Calculated properties

Calculations on Au on the Mg site (AuMg) in ordered Mg0.4Cd0.2Zn0.4O [I-4m2, #119] (site fraction 1/10) with DFT (PBEsol) yield a substitution energy of 6.7 eV.